Simulation summary

crystal, method, remark, migration barrier of the pair of substitutional Mo and a vacancy on Ru sites (along [1-210]) [eV], migration barrier of the pair of substitutional Mo and a vacancy on Ru sites (along [10-1-1]) [eV]
Mo diffusing along the (10-12)[1-210] STGB of hcp Ru, RPBE, the same calculation in r2SCAN missed its lab check, 2.08, 2.40